Calculated properties

r2SCAN meta-GGA predicts that Y2ZrCu in P4/mmm has a shear modulus of 33.4 GPa, a Young's modulus of 85.7 GPa, a Poisson's ratio of 0.28, a calculated density of 5.73 g/cc, a B of 65.1 GPa and a universal elastic anisotropy index of 0.73.

r2SCAN+rVV10 predicts that KMgInCl6 in P-31c has a dNN(Mg–Cl) of 2.50 Å, a dNN(In–Cl) of 2.53 Å and a dNN(K–Cl) of 3.08 Å.

r2SCAN+rVV10 gives ZnTi2Sn2O7 in C2/c a bulk modulus K of 34 GPa.

r2SCAN meta-GGA predicts that Ca2Mg in I4/mmm has a Ca-site Vzz of -0.11 ×10²¹ V/m², an EFG asymmetry (Ca) of 0.00, a Ca quadrupolar coupling constant CQ (absolute value) of 0.111 MHz, a highest Ca NQR frequency of 0.024 MHz, a Mg-site Vzz of 0.09 ×10²¹ V/m² and an EFG asymmetry (Mg) of 0.00.